Computed values

Measurements on SiO2 (quartz, P3121) find a band gap of 9.0 eV (approximate). When SiO2 (Ibam) is calculated with DD-r2SCANH, the calculated band-gap energy is 10.31 eV.
When MoTi (I4/mmm) is calculated with r2SCAN+SOC, the calculated band-gap energy is 0.00 eV.